First-principles data

a-Si3N4 with NH2 and NH surface densities of 4.3 and 4.3 nm⁻², band of the rock of CH3 bonded to N (mixed with the antisymmetric deformation of CH3 bonded to N; the highest in wavenumber of 4 such; 2 modes per cell) at the reacting site after the step N-H* + Hf(NMe2)4 → N-Hf(NMe2)3* + HNMe2, 1.2 nm² cell
functional: rev-vdW-DF2
remark: such values missed their lab check in r2SCAN+rVV10; one small patch, and a learned potential made the glass; the product may have lower forms
harmonic band position averaged over modes with intensities as weights: 1234 cm-1

m-ZrO2, substitutional silicon on the zirconium site complexed with substitutional strontium on the zirconium site, charge -2, C1 symmetry, local vibrational mode: the 2nd highest of 3, mainly a stretch of O-Si
functional: PBEsol at r2SCAN's lattice
remark: its lab check passed, but had no case like this; the structure may be metastable in r2SCAN
ν_harm: 893 cm-1

α-cristobalite SiO2(101) surface with 4.9 single silanol groups per nm², band of the bend of OH bonded to Si (mixed with the rock of CH3 bonded to N; the higher in wavenumber of 2 such; one mode per cell) at the reacting site after the step O-HfCl3* + MeNH2 → O-HfCl2(NHMe)* + HCl (earlier: HfCl4 binds at O-H and loses Cl as HCl), 1.6 nm² cell
functional: GGA-PBEsol
remark: such values missed their lab check in r2SCAN+rVV10; another conformer than in r2SCAN+rVV10; the product may have lower forms
ν̃_harm: 1172 cm-1

Cl-capped (001) face of silicon with 2×1 periodicity, band of the symmetric Si-Cl stretch of Cl bonded to Si (mixed with the Ge-Si stretch of Si bonded to three Cl and Ge; one mode per cell) at the reacting site after the step SiCl2(g) + Cl* → SiCl3* (at a surface Ge atom next to Ge), 2.4 nm² cell
functional: r2SCAN+rVV10
remark: the product may have lower forms
ν̃_harm: 510 cm-1

(0001)-oriented α-Al2O3 with a hydroxylated surface (15.3 bridging OH sites/nm²), band of the bend of CH bonded to two C and Ru (the 6th highest in wavenumber of 7 such; one mode per cell) at the reacting site after the step Ru(chd)(CO)3 → Ru(chd)(CO)2* + CO (chd = 1,3-cyclohexadiene), 1.4 nm² cell
functional: rev-vdW-DF2
remark: such values missed their lab check in r2SCAN+rVV10; the product may have lower forms
ν̃_harm: 895 cm-1

clean monoclinic HfO2(-111) surface, band of the umbrella of CH3 bonded to N (mixed with the antisymmetric deformation of CH3 bonded to Si; 4 modes per cell) at the reacting site after the step SiMe2(NMe2)2 → SiMe2(NMe2)* + NMe2*, 1.3 nm² cell
functional: r2SCAN+rVV10
remark: such values missed their lab check in r2SCAN+rVV10; the product may have lower forms
harmonic band position averaged over modes with intensities as weights: 1432 cm-1
harmonic frequency of the deuterated isotopologue (D replacing H): 1071 cm-1

wurtzite AlN (space group P63mc), B on Al's site next to interstitial N, charge +2, Cs symmetry, local vibrational mode: the 4th highest of 5
functional: r2SCAN meta-GGA
remark: may lie within the host's longitudinal optical band
ν_harm: 919 cm-1

bare Mo(110), band of the up-and-down vibration of H bonded to three Mo (mixed with the in-plane vibration of H bonded to three Mo; the higher in wavenumber of 2 such; one mode per cell) at the reacting site before the step SiH2* → SiH* + H* (earlier: SiH4 dissociates at its bond to H, then the fragment gives H to the face), 1.1 nm² cell
functional: GGA-PBEsol
remark: such values missed their lab check in r2SCAN+rVV10
ν̃_harm: 1189 cm-1

bare Ru(0001), band of the symmetric C-H stretch of CH3 bonded to C (2 modes per cell) at the reacting site after the step ZnEt* → Zn* + Et* (earlier: ZnEt2 dissociates at its bond to Et), 1.0 nm² cell
functional: GGA-PBEsol
remark: such values missed their lab check in r2SCAN+rVV10; the product may have lower forms
harmonic band position averaged over modes with intensities as weights: 2918 cm-1

amorphous InGaZnO4 with 6.9 OH/nm², band of the Al-O stretch of OH bonded to Al, Ga and In (mixed with the Ga-O stretch of O bonded to Al, Ga and In; 2 modes per cell) at the reacting site after the step O-H* + O-AlMe2* → (O)2AlMe* + CH4 (earlier: AlMe3 monomer binds at O-H and loses Me as CH4), 1.2 nm² cell
functional: GGA-PBEsol
remark: such values missed their lab check in r2SCAN+rVV10; one small patch, and a learned potential made the glass; another conformer than in r2SCAN+rVV10; the product may have lower forms
harmonic band position averaged over modes with intensities as weights: 578 cm-1

GaN, interstitial beryllium atom, charge +2, C3v symmetry, local vibrational mode: the 3rd highest of 3, 2-fold degenerate, in a phonon gap
functional: r2SCAN meta-GGA
remark: its lab check passed, but had no case like this
ν_harm: 450 cm-1